compound  symmetry  case  method  remark  maximum zone-center phonon frequency (no LO-TO splitting) [cm-1]
BaPdZn₂Si  #107  -  r2SCAN  without LO-TO splitting  268
In3Al2P4Sb  Imm2  -  PBEsol  without LO-TO splitting  401
CuAl₂Se₃I  #8  -  LDA  without LO-TO splitting  390
TaRhNiLi  #119  constrained to the TaRhNiCu lattice  r2SCAN  without LO-TO splitting  523
TiNbGaAl  Pmmm  +2% biaxial strain in the (100) plane, other dimensions held  r2SCAN  without LO-TO splitting  310
Sr5Sb2OTe  P4/mmm  on the lattice of Ba5Sb2OTe  HSE06  without LO-TO splitting  232
MgCu2SiS4  Pmn21  +1.5% biaxial strain in the (001) plane  PBEsol  without LO-TO splitting  501
CoAg₂Cu  #123  -  PBEsol  without LO-TO splitting  223